First-principles data

At the HSE06 level, Ti5Zn (#123) (remark: doubtful: it includes the strain energy of another functional's geometry) shows a formation energy of -0.03 eV/atom.

At the r²SCAN+D4 level, BaAu3Si (R3m) (remark: doubtful: it includes the strain energy of another functional's geometry) shows a formation energy of -0.60 eV/atom.

According to HSE06, chalcopyrite copper indium ditelluride has a formation energy of -0.43 eV/atom. In experiments on CuInTe2 (I-42d), the formation enthalpy is -107.1 kJ/mol.

At the SOGGA level, Hg3BeSeTe3 (#25) shows a formation energy of -0.16 eV/atom.

According to PET-OMat-S (machine-learned potential), BeMg3Se4 (#160) has a formation energy of -1.07 eV/atom.

At the r²SCAN+rVV10 level, CaGaAlSe4 (#63) shows a formation energy of -1.22 eV/atom.

At the r²SCAN+D4 level, La2AlCd (#123) shows a formation energy of -0.39 eV/atom.

At the LDA level, Lu3Y2GaN6 (#187) (remark: doubtful: it includes the strain energy of another functional's geometry) shows a formation energy of -1.64 eV/atom.

At the MS-PBEl level, AgAuCuPSe4 (#82) shows a formation energy of 0.01 eV/atom.

At the r2SCAN level, BaHSCl (P63mc) shows a formation energy of -1.76 eV/atom.

According to BEEF-vdW, Zr3Ir6Fe2Co (#12) has a formation energy of -0.53 eV/atom.

According to PBEsol, Al5Y (#123) has a formation energy of -0.14 eV/atom.

According to N12, ZnSnSb2 (I-42d) has a formation energy of -0.03 eV/atom.

At the r2SCAN level, Ag3AlGa2O6 (C2/m) shows a formation energy of -1.67 eV/atom.

At the r2SCAN level, C4SiGe3 (R3m) shows a formation energy of 0.81 eV/atom.

At the LDA level, BeCdZn2Te4 (#8) (remark: doubtful: it includes the strain energy of another functional's geometry) shows a formation energy of -0.33 eV/atom.

According to MACE-MPA-0 (machine-learned potential), Mg2TiNbO6 (R3) has a formation energy of -2.88 eV/atom.

At the PBEsol level, Ta3TiC2 (#164) shows a formation energy of -0.66 eV/atom.

According to PBEsol+D3(BJ), Ag2HgBr2I2 (#1) (remark: doubtful: it includes the strain energy of another functional's geometry) has a formation energy of -0.48 eV/atom.

According to r2SCAN, MoNi2Al (#123) has a formation energy of -0.30 eV/atom.

At the PBEsol level, ScInN2 (#166) shows a formation energy of -0.97 eV/atom.

According to MACE-MPA-0+D3(BJ) (machine-learned potential), Cu2N2C2SO (#6) (remark: doubtful: it relaxed to a cell whose proportions differ from the given one's by over 8%) has a formation energy of -0.08 eV/atom.

According to r2SCAN, Mg2AsH (#166) has a formation energy of -0.28 eV/atom.

According to r²SCAN+D3(BJ), Hf2VC (#194) has a formation energy of -0.34 eV/atom.

At the MACE-MPA-0 (machine-learned potential) level, Ba2BiSb2 (#71) shows a formation energy of -0.85 eV/atom.

According to r²SCAN+SOC, dizirconium carbide (Zr2C) (#162) has a formation energy of -0.65 eV/atom.

At the HSE06 level, Nb4B2SnSb (#187) (remark: doubtful: it includes the strain energy of another functional's geometry) shows a formation energy of -0.57 eV/atom.

According to r2SCAN, Ti3Pt4 (#139) has a formation energy of -0.90 eV/atom.

According to AM05, GaAl4P2As3 (#119) has a formation energy of -0.42 eV/atom.

At the PET-MAD-S 1.6 (machine-learned potential) level, SrCaAg2P2 (#164) shows a formation energy of -0.88 eV/atom.

According to r2SCAN, MgCdZn2O4 (#25) has a formation energy of -1.80 eV/atom.

At the MACE-MPA-0 (machine-learned potential) level, MnCo4 (#87) shows a formation energy of 0.03 eV/atom.